DFT results

Task: estimate the PET-MAD, by classical dynamics result for Ca2Rh3Sb (space group R-3m) (temperature: 1600).
Answer: mean linear thermal expansion coefficient from 300 to 1600 K by molecular dynamics with a universal interatomic potential 13.6 ×10⁻⁶ K⁻¹

Q: What does r²SCAN give for W6Fe7 mu phase?
A: The ΔH_f is 0.1 eV atom⁻¹.

Q: What does r²SCAN give for Cu4MnTe4 (space group I-42m)?
A: The average volume per atom is 23 Å3/atom.

Task: estimate the r²SCAN result for the (1 1 1) surface of Ni2GeSi (space group P21/m) (spin polarisation off).
Answer: γ_surf 1.6 J m-2